Simulation summary

Within r2SCAN+rVV10, vacancy-ordered double perovskite Cs<sub>2</sub>HfI<sub>6</sub>(331) (outermost layer 2 I (out of CsI<sub>3</sub>), subsurface CsI (out of CsI<sub>3</sub>) and Hf) is found to have an average surface stress (f<sub>xx</sub> + f<sub>yy</sub>)/2 (positive in tension) of 0.0 N/m.
Within r2SCAN+rVV10, the (100) surface of Mg3CdTe4 [P-43m] (ending in half a plane of Mg over 2 Te, from the bulk band edges) is found to have an E<sub>vac</sub> − E<sub>CBM</sub> of 4.6 eV.
Within r2SCAN+rVV10 with HSE06 band edges, Cl<sub>S</sub> in GeS<sub>2</sub> [#137] is found to have an E<sub>ZPL</sub> (hole capture, initial charge 0) of 1.33 eV, a relaxation energy for hole capture in charge state 0 of 0.83 eV, an average phonon energy for hole capture in charge state 0 of 24 meV, a lower-bound Huang-Rhys factor for capture of a hole by the defect with charge 0 of 33.9, a classical hole capture barrier (q = 0) of 0.08 eV and a luminescence band maximum for radiative capture of a hole by the defect with charge 0 of 0.51 eV.
V<sub>N</sub> in Br<sub>2</sub>FLa<sub>2</sub>N [#72] was studied in r2SCAN with HSE06 band edges (remark: further charges may be stable), where its (+3/+2) defect level above the top of the valence band equals 1.43 eV, its (+3/+2) defect level below the bottom of the conduction band equals 2.33 eV, its (+2/+1) defect level above the top of the valence band equals 2.48 eV and its (+2/+1) defect level below the bottom of the conduction band equals 1.28 eV.